| compound | space group | system | theory | remark | computed E_g [eV] | experimental value |
|---|---|---|---|---|---|---|
| Nb4Se3S | #187 | pressure: 15 GPa | HSE06 | - | 0.00 | - |
| Cs2SnZn2Te4 | #12 | - | HSE06 | - | 1.01 | - |
| Ti4Ru3Ag | #47 | with the lattice vectors of Ti4Ru3Cu | HSE12s+SOC | - | 0.00 | - |
| TaVMoP3 | #8 | - | r2SCAN | - | 0.00 | - |
| GeSi4C4Sn | #82 | uniaxial [001] strain of +1.5% | HSE06 | - | 1.71 | - |
| Ba2Cd4P2SbAs | #107 | - | mTASK | - | 0.94 | - |
| TaRuSb | F-43m | +1.2% uniaxial strain along [001] | DD-RSH-CAM | - | 1.05 | - |
| CaYPtGa | #38 | - | r2SCAN+SOC | - | 0.00 | - |
| Y2Sc2AlN5 | #71 | - | HSE06 | - | 1.34 | - |
| Ba2IrZnN | #123 | - | HISS+SOC | - | 0.00 | - |
| Ga4AsSb3 | Pmm2 | - | r2SCAN50 | doubtful | 2.78 | GaAs0.25Sb0.75 (alloy, F-43m): band gap = 0.68 eV (polycrystal, 300 K, optical) |
| Cs3TaS4 | #217 | - | EV93 | - | 3.06 | - |